Simulation summary

r2SCAN+rVV10 gives the Mo/o-HfO2/Mo stack in short circuit ((001)-oriented Pca2_1 film, (110)-oriented metal) (8 cation planes thick, bcc Mo strained to fit the film, abrupt single-domain model, polarization counted from cubic fluorite, with 1/2 H added for each outermost cation at its top interface, polarized toward the top interface, planes counted from the interface that the polarization points away from) (remark: not checked against measurements) a mean cation Bader charge in cation plane 1 of 2.45 e, a mean cation Bader charge in cation plane 2 of 2.66 e, a mean cation Bader charge in cation plane 3 of 2.66 e, a mean cation Bader charge in cation plane 4 of 2.66 e, a mean cation Bader charge in cation plane 5 of 2.66 e and a mean cation Bader charge in cation plane 6 of 2.66 e.
r2SCAN+rVV10 predicts that a shorted capacitor of polar (Pca21) Hf0.5Zr0.5O2 (001) on Ti-ended TiN(111) and under Au(111) (8 cation planes thick, ordered alloy, rock-salt TiN and fcc Au strained to fit the film, abrupt single-domain model, polarization counted from cubic fluorite, polarized away from the top interface, planes counted from the interface that the polarization points away from) (remark: not checked against measurements; the film became distorted at an interface) has a mean cation Bader charge in cation plane 1 of 2.60 e, a mean cation Bader charge in cation plane 2 of 2.67 e, a mean cation Bader charge in cation plane 3 of 2.68 e, a mean cation Bader charge in cation plane 4 of 2.68 e, a mean cation Bader charge in cation plane 5 of 2.68 e and a mean cation Bader charge in cation plane 6 of 2.66 e.
r2SCAN+rVV10 gives a short-circuited metal-insulator-metal stack (metal: Pt(111), insulator: wurtzite Al0.67Sc0.33N(0001)) (8 cation planes thick, ordered alloy with zigzag chains of the rarer cation, fcc Pt strained to fit the film, abrupt single-domain model, with Nb in place of the metal of the electrode's first plane at its top interface, polarized toward the top interface, planes counted from the interface that the polarization points away from) (remark: not checked against measurements; an electrode reconstructed) a mean cation Bader charge in cation plane 1 of 2.23 e, a mean cation Bader charge in cation plane 2 of 2.23 e, a mean cation Bader charge in cation plane 3 of 2.22 e, a mean cation Bader charge in cation plane 4 of 2.23 e, a mean cation Bader charge in cation plane 5 of 2.23 e and a mean cation Bader charge in cation plane 6 of 2.23 e.
r2SCAN+rVV10 predicts that a tetragonal P4mm BaTiO3(001) ferroelectric capacitor with Cr(001) electrodes under short-circuit boundary conditions (16 cation planes thick, ending in TiO2 below and BaO above, bcc Cr strained to fit the film, abrupt single-domain model, polarized away from the top interface, reached by spontaneous reversal from the opposite polarity, planes counted from the interface that the polarization points away from) (remark: not checked against measurements) has a mean cation Bader charge in cation plane 1 of 1.45 e, a mean cation Bader charge in cation plane 2 of 2.19 e, a mean cation Bader charge in cation plane 3 of 1.56 e, a mean cation Bader charge in cation plane 4 of 2.24 e, a mean cation Bader charge in cation plane 5 of 1.56 e and a mean cation Bader charge in cation plane 6 of 2.27 e.
r2SCAN+rVV10 predicts that the Cr/o-ZrO2/Cr stack in short circuit ((001)-oriented Pca2_1 film, (110)-oriented metal) (8 cation layers thick, bcc Cr electrodes strained to the film, abrupt single-domain model, P relative to cubic fluorite, layers numbered from the interface P points away from) (remark: not checked against measurements) has a mean cation Bader charge in cation plane 1 of 2.41 e, a mean cation Bader charge in cation plane 2 of 2.68 e, a mean cation Bader charge in cation plane 3 of 2.68 e, a mean cation Bader charge in cation plane 4 of 2.68 e, a mean cation Bader charge in cation plane 5 of 2.68 e and a mean cation Bader charge in cation plane 6 of 2.68 e.
r2SCAN+rVV10 gives a short-circuited capacitor of tetragonal P42/nmc Hf0.5Zr0.5O2(100) with N-terminated TiN(111) electrodes (8 cation planes thick, ordered alloy, clamped to the polar phase's lattice, pseudocubic indices, fourfold axis in the plane along the polar phase's long axis, rock-salt TiN strained to fit the film, abrupt single-domain model, planes counted from an interface, mean of both sides) (remark: not checked against measurements; the film didn't stay uniform, so its phase and any polarization are only the starting ones; an electrode reconstructed) a mean cation Bader charge in cation plane 1 of 2.59 e, a mean cation Bader charge in cation plane 2 of 2.65 e, a mean cation Bader charge in cation plane 3 of 2.67 e and a mean cation Bader charge in cation plane 4 of 2.66 e.
r2SCAN+rVV10 gives a tetragonal P42/nmc Hf0.5Zr0.5O2 (100) film sandwiched between Ni(001) electrodes under short-circuit conditions (8 cation planes thick, ordered alloy, clamped to the polar phase's lattice, pseudocubic indices, fourfold axis in the plane along the polar phase's long axis, fcc Ni strained to fit the film, abrupt single-domain model, planes counted from an interface, mean of both sides) (remark: not checked against measurements) a mean cation Bader charge in cation plane 1 of 2.49 e, a mean cation Bader charge in cation plane 2 of 2.67 e, a mean cation Bader charge in cation plane 3 of 2.67 e and a mean cation Bader charge in cation plane 4 of 2.68 e.
r2SCAN+rVV10 gives a tetragonal-phase (P4mm) PbTiO3 (001) capacitor with a SrO-ended SrRuO3(001) lower electrode and an Al(001) upper electrode, shorted (N = 17 cation planes, TiO2 termination, cubic-perovskite SrRuO3 and fcc Al strained into registry with the film, abrupt monodomain model, down-polarized, counting from the top interface) (remark: not checked against measurements; an electrode reconstructed) a mean cation Bader charge in cation plane 1 of 2.18 e, a mean cation Bader charge in cation plane 2 of 1.42 e, a mean cation Bader charge in cation plane 3 of 2.27 e, a mean cation Bader charge in cation plane 4 of 1.42 e, a mean cation Bader charge in cation plane 5 of 2.27 e and a mean cation Bader charge in cation plane 6 of 1.42 e.
r2SCAN+rVV10 gives a short-circuited metal-insulator-metal stack (metal: Pt(111), insulator: wurtzite AlN(0001)) (8 cation planes thick, fcc Pt strained to fit the film, abrupt single-domain model, with 1 N added for each outermost cation at its top interface, polarized toward the top interface, planes counted from the interface that the polarization points away from) (remark: not checked against measurements; an electrode reconstructed) a mean cation Bader charge in cation plane 1 of 2.40 e, a mean cation Bader charge in cation plane 2 of 2.40 e, a mean cation Bader charge in cation plane 3 of 2.40 e, a mean cation Bader charge in cation plane 4 of 2.40 e, a mean cation Bader charge in cation plane 5 of 2.40 e and a mean cation Bader charge in cation plane 6 of 2.40 e.